cubic ordered Nb3Te0.5S0.5 (Pm-3), (1,1) superlattice by r2SCAN → calculated VBM–CBM gap 0.00 eV
Sr6Sn2O (P-3m1) by r2SCAN → volume 32.1 Å³ per atom
trigonal BaGe2 (P-3m1) by WC → calculated VBM–CBM gap 0.00 eV [experiment: BaGe2 (orthorhombic, Pnma): band gap = 1.0 eV]
tetragonal Nb5RuSi2 (P-4m2) by MACE-MPA-0 (machine-learned potential) → bulk modulus 207 GPa
monoclinic Ba6S5 (C2/m) by SCAN+rVV10 (remark: doubtful: it includes the strain energy of another functional's geometry) → formation energy from the elements -2.21 eV atom⁻¹
PdNi3 (P63/mmc) by r2SCAN → volume 11.8 Å³ per atom
orthorhombic WB4 (Immm) by r²SCAN+rVV10 (remark: doubtful: it includes the strain energy of another functional's geometry) → formation energy from the elements -0.13 eV atom⁻¹
orthorhombic Nb2Al3Pt3 (Pmmn), (2,2) superlattice by r2SCAN → volume 15.7 Å³ per atom
tetragonal Pd2AgGa (P4/mmm) by r2SCAN → volume 15.2 Å³ per atom
triclinic Ni4AlGaSi2Ge4 (P1), (1,1) superlattice by LDA → electronic DOS in a window of about ±0.4 eV centered on the Fermi energy 0.258 states/eV per atom
hexagonal NbMo2Co3 (P-6m2) by PBEsol → volume 13.1 Å³ per atom
rhombohedral AgInSe2 (R3m) by r2SCAN → formation energy from the elements -0.45 eV atom⁻¹ [experiment: AgInSe2 (I-42d): formation enthalpy = -0.6265 eV/atom]